Task: estimate the rev-vdW-DF2 result for the band of the C-C stretch of CH bonded to two C and Ru (mixed with the bend of CH bonded to two C and Ru; the higher in wavenumber of 2 such; 2 modes per cell) at the reacting site before the step O-Ru(C5H5)* + HCOOH → O-Ru(O2CH)* + CpH (earlier: RuCp2 binds at O-H and loses Cp as CpH) on alpha-cristobalite SiO₂ (101) surface carrying 4.9 × 10¹⁴ single silanols/cm² (1.6 nm² cell) (remark: not checked against measurements).
Answer: infrared intensity (per cell, field normal to the surface) 0.6 km/mol

Q: What does harmonic transition-state theory on optB88-vdW//rev-vdW-DF2 give for the dissociation of adsorbed NH₃ into NH₂* and H* on Ru(0001) bearing 1.3 1,5-cyclooctadiene per nm² (1.59 nm² cell, cod: 1,5-cyclooctadiene) (remark: the same calculation in rev-vdW-DF2 missed its lab check on clean surfaces' barriers)?
A: The log10 of the forward rate constant in s⁻¹ (200 °C) is 1.2, the log10 of the forward rate constant in s⁻¹ (300 °C) is 3.2, the log10 of the forward rate constant in s⁻¹ (400 °C) is 4.7 and the log10 of the backward rate constant in s⁻¹ (300 °C, per site at unit coverages) is 1.2.

Q: What does r2SCAN give for a Mg_B-O_N pair in cubic boron nitride (in its lowest form at each charge) (remark: not checked against measurements)?
A: The relaxation volume (charge 0) is 9.6 Å³, the slope of the formation energy with tensile biaxial strain in the (001) plane (charge 0) is -367 meV/%, the slope of the formation energy with tensile strain under uniaxial stress along [110] (charge 0, minimum over orientations) is -190 meV/% and the slope of the formation energy with tensile strain under uniaxial stress along [110] (charge 0, maximum over orientations) is -180 meV/%.

Q: What does rev-vdW-DF2 give for an ordered monolayer of the aminosilane C12H29NSi (O-H* + R-SiMe2(NMe2) → O-SiMe2R* + HNMe2, R = octyl) on hydroxylated wurtzite ZnO(0001), with 5.6 bridging OH per nm² (2.77 molecules per nm², 1 per cell) (remark: not checked against measurements; the polar slab has an unscreened field)?
A: The reaction energy per molecule (from the uncoated surface and the gas, negative if favourable) is -1.29 eV and the reaction energy per area (from the uncoated surface and the gas, negative if favourable) is -3.6 eV/nm².